Task: estimate the PBE result for an atomically thin sheet of HfSe2Te2Ti.
Answer: electron work function 5.0 eV

Task: estimate the MACE-MPA-0 (machine-learned potential) result for HfO6RuSr2 [I4/m] (strained +1.12% in shear between [110] and [001]) (remark: doubtful: the cells may differ in a second way, such as a distortion that only some of them made, so their differences needn't come from the stated change).
Answer: strain-induced change in total energy -0.173 meV atom⁻¹ and stress in shear 0.362 GPa

Task: estimate the LDA result for Hf3Zr3C2N2 [Pm] (+1.6% biaxial strain in the (010) plane).
Answer: V/N 14 Å^3/atom

Task: estimate the PBE result for AlInN2 [Cm] ((001) plane strained biaxially by -0.8%).
Answer: electron effective mass 0.18 m_0

Task: estimate the MACE-MPA-0 (machine-learned potential) result for rhombohedral Al4C3 [R-3m] (+2% uniaxial strain along [0001]).
Answer: strain-induced change in total energy 3.784 meV atom⁻¹ and tension-positive uniaxial stress 5.083 GPa

Q: What does PBEsol give for As3SbW [R-3c]?
A: The formation enthalpy is 0.3 eV/atom.

Task: estimate the MACE-MPA-0 (machine-learned potential) result for GeSi5Sn2 [Cm].
Answer: arithmetic mean of the Voigt and Reuss shear moduli 30.64 GPa, Hill-averaged Young's modulus 79.51 GPa, νH 0.297, Vickers hardness HV from an empirical formula 4.627 GPa, polycrystalline longitudinal sound velocity 5.241 km s⁻¹ and transverse wave speed cT in a polycrystalline solid 2.815 km s⁻¹

Q: What does PW91 give for Ni5AuZn6 [Pmmm] (+1% uniaxial strain along [100])?
A: The theoretical band gap Eg is 0.0 eV.

Task: estimate the PBEsol result for Ge2Ir2Pd4Si [Pm] (remark: doubtful: it includes the strain energy of another functional's geometry).
Answer: formation enthalpy -0.4 eV/atom

Q: What does LDA give for Cd4MgTe6Zn [Cm] (remark: doubtful: it includes the strain energy of another functional's geometry)?
A: The formation enthalpy is -0.3 eV/atom.

Q: What does PBE+rVV10L give for a sheet of WReS4?
A: The average DOS within approximately ±0.2 eV of the Fermi level is 0.456 states/eV per atom.

Q: What does LDA give for MoSe3TeW [P3m1] (-2.25% strain along the [11-20] axis, no transverse cell relaxation)?
A: The theoretical band gap Eg is 0.7 eV.

Task: estimate the PBEsol result for Si7Sn9 [Cm] ((001) plane strained biaxially by +3.6%).
Answer: V/N 29 Å^3/atom

Task: estimate the HSE06 result for AlInSb2 [I-42d] (+3% biaxial (001) strain at constant perpendicular cell length).
Answer: theoretical smallest direct gap 0.681 eV

Q: What does PBEsol give for NVZr2 [P63/mmc] (cell parameters taken from Zr2AlN)?
A: The magnetic moment is 0.4 μB per atom.

Task: estimate the MACE-MPA-0 (machine-learned potential) result for AuMgPb8 [C222].
Answer: formation enthalpy 0.0 eV/atom

Q: What does LDA give for Al3AuLa [I4mm]?
A: The average DOS within approximately ±0.2 eV of the Fermi level is 0.249 states/eV per atom.

Q: What does PBEsol give for Hf2NbVN4 [C2/m] (-1.6% uniaxial strain along [010])?
A: The V/N is 10 Å^3/atom.

Q: What does RPBE give for rock-salt VC [Fm-3m] (on the lattice of VN)?
A: The average DOS within approximately ±0.2 eV of the Fermi level is 0.558 states/eV per atom and the Fermi-surface average of vF is 4.710 10⁵ m/s.

Task: estimate the PBEsol result for V2Co3Cu3 [C2/m].
Answer: average DOS within approximately ±0.2 eV of the Fermi level 0.640 states/eV per atom

Q: What does BLYP give for O8Si3Sn [P3m1] (cell parameters taken from GeSi3O8)?
A: The reciprocal of the direction-averaged inverse hole effective mass is 2.198 m_0.

Q: What does PET-MAD-S 1.6 (machine-learned potential) give for M-type lutetium tantalate [C2/c]?
A: The relative energy vs. the P-4m2 polymorph is -172.3 meV atom⁻¹.

Q: What does r2SCAN give for HfO8Zr3 [Pmmm]?
A: The V/N is 11 Å^3/atom.

Q: What does r2SCAN give for AsBiCaMn [I4/mmm] ((001) plane strained biaxially by +1.5%)?
A: The theoretical band gap Eg is 0.0 eV.